Simulation summary

DFT (PBEsol) gives PtSnSe (No. 29) (remark: without LO-TO splitting) a top optical phonon of 213 cm-1.
r2SCAN meta-GGA predicts that YNi3Au2 (No. 191) (at the lattice parameters of YNi3Cu2) (remark: without LO-TO splitting) has a top optical phonon of 380 cm-1.